Computed values

[HSE06-D3(BJ)//r2SCAN+rVV10] m-ZrO2(001), clean surface, etch step *Zr + *OH + HF(g) → *Zr-F + H2O(g) (HF turning OH into H2O; once the site has reacted with 1 HF), periodic surface cell, 1.07 nm² in area (remark: not checked against measurements; a better way to the gas may need less; the surface is metastable, as it has a lower form): desorption energy of the volatile product = 1.72 eV
[ωB97M-V//r2SCAN+rVV10] alpha-cristobalite SiO2 (101) surface, single silanol coverage 4.9 /nm², reaction O-Hf(NEtMe)3* + HCOOH → O-Hf(NEtMe)2(O2CH)* + HNEtMe (co-reactant's ligand exchange; following O-H* + Hf(NEtMe)4 → O-Hf(NEtMe)3* + HNEtMe; the grafted Hf is bonded to one O and one OH of the surface), slab model with a 1.63 nm² lateral cell (remark: not checked against measurements; includes a rearrangement after desorption; other bonds change too): desorption energy of the gas-phase product = -0.21 eV
[r2SCAN+rVV10] Si0.5Ge0.5(100)-(2×1), with one Cl on each dimer atom, etch step (*Si)SiCl3 → *SiCl + SiCl2(g) (SiCl2 leaving; once the site has reacted with 2 Cl2), periodic surface cell, 1.22 nm² in area (remark: this method missed its lab check on desorption; a better way to the gas may need less; includes the strain of a crowded layer; one random arrangement of the alloy): desorption energy of the volatile product = 0.33 eV
[rev-vdW-DF2//r2SCAN+rVV10] Pt(111) with 0.9 F per nm² on its terrace, etch step *PtF + *F → PtF2(g) (the Pt is an adatom, and takes F from the terrace), 1.07 nm² cell (remark: not checked against measurements; its electronic state is in doubt; the open-shell product is less sure; the product is barely a minimum): desorption energy of the volatile product = 2.46 eV
[RPBE//r2SCAN+rVV10] W(110), with half a layer of O in threefold hollows (2×1), etch step *W + *OH + HF(g) → *W-F + H2O(g) (HF turning OH into H2O; once the site has reacted with 1 HF), periodic surface cell, 1.13 nm² in area (remark: not checked against measurements; a better way to the gas may need less): desorption energy of the volatile product = 0.28 eV
[RPBE//r2SCAN+rVV10] Ru(0001) with a terrace F coverage of 4.0 nm⁻², etch step *RuF4 + *F → RuF5(g) (the Ru is an adatom, and takes F from the terrace), periodic surface cell, 1.01 nm² in area (remark: not checked against measurements; the open-shell product is less sure): desorption energy of the volatile product = 2.48 eV, E_des of the product from its lowest-energy adsorbed state found = 2.58 eV
[HSE06-D3(BJ)//r2SCAN+rVV10] OH-terminated α-Al2O3(0001) with a bridging-OH coverage of 15.3 per nm², reaction O-H* + Mo(NtBu)2(NMe2)2 → O-Mo(NtBu)2(NMe2)* + HNMe2 (first ligand exchange), slab model with a 1.37 nm² lateral cell (remark: not checked against measurements; includes a rearrangement after desorption; other bonds change too): desorption energy of the gas-phase product = -0.96 eV
[rev-vdW-DF2//r2SCAN+rVV10] amorphous HfO2 with 6.7 OH per nm², etch step *Hf + *OH + HF(g) → *Hf-F + H2O(g) (HF turning OH into H2O), 1.19 nm² cell (remark: not checked against measurements; a better way to the gas may need less; one patch of a glass that a learned potential made; other bonds change too): desorption energy of the volatile product = 0.83 eV
[RPBE//r2SCAN+rVV10] Re(0001) with 3.8 F per nm² on its terrace, etch step *ReF3 + *F → ReF4(g) (the Re is an adatom, and takes F from the terrace), 1.05 nm² cell (remark: not checked against measurements; the open-shell product is less sure; the path was followed in a higher electronic state): desorption energy of the volatile product = 2.35 eV
[RPBE//r2SCAN+rVV10] β-ZrF4(100) with one added ZrF4 unit, ligand transfer F* + Hhfac → hfac* + HF, which hands hfac to the added Zr atom (originally bonded to 6 F), 1.54 nm² cell (remark: not checked against measurements; includes a rearrangement after desorption): desorption energy of the volatile product = -0.81 eV
[r2SCAN+rVV10] otherwise H-passivated GaN(0001) slab in which one In replaces the nearest like top-layer atom not bonded to the reactive site, reaction NH3(g) + CH3* → NH2* + CH4(g) (exchange with a surface group; the molecule's H atom bonds to the surface group's C atom, and the rest of the molecule stays on the surface) at a surface Ga atom, fractional H surface coverage 0.75, Ga-H at a neighbouring site, slab supercell with 1.05 nm² surface area per side (remark: not checked against measurements; includes a rearrangement after desorption): desorption energy of the gas-phase product = -0.11 eV
[r2SCAN+rVV10] Nb(110) with 0.8 F per nm² on its terrace, etch step *NbF4 + *F → NbF5(g) (the Nb is an adatom, and takes F from the terrace), 1.23 nm² cell (remark: not checked against measurements; its electronic state is in doubt; other bonds change too): E_des of the product from its lowest-energy adsorbed state found = 2.84 eV
[RPBE//r2SCAN+rVV10] (2×1) phase of Cl-capped Si(001), reaction AsH3(g) + Cl* → AsH2* + HCl(g) (exchange with a surface group; the two bonds swap partners) at a surface Si atom, simulation box cross-sectional area: 2.36 nm2 (remark: not checked against measurements; includes a rearrangement after desorption): E_des of the gas-phase product = -0.98 eV
[rev-vdW-DF2//r2SCAN+rVV10] bare (100) surface of MgO, etch step *OH + *OH → *O + H2O(g) (H2O forming from OH and a neighbouring OH; once the site has reacted with 2 HBr), simulation box with 1.41 nm² in-plane area (remark: not checked against measurements): desorption energy E_des of the volatile product = 1.11 eV
[ωB97M-V//r2SCAN+rVV10] AlN(10-10), with one NH2 on each top Al and one H on each top N, reaction N-H* + ZrCp(NMe2)3 → N-Zr(C5H5)(NMe2)2* + HNMe2 (first ligand exchange), 0.93 nm² cell (remark: not checked against measurements; includes a rearrangement after desorption): desorption energy of the gas-phase product = -0.17 eV
[rev-vdW-DF2//r2SCAN+rVV10] fluorinated β-Ga2O3(010), with 11.6 F per nm², ligand transfer F* + SiHCl(CH3)2 → Cl* + SiHF(CH3)2, which hands Cl to a top Ga atom (originally bonded to 3 F and 2 O), 1.37 nm² cell (remark: not checked against measurements; includes a rearrangement after desorption; the ligand ends on another atom; the surface is metastable, as it has a lower form): desorption energy of the volatile product = -0.33 eV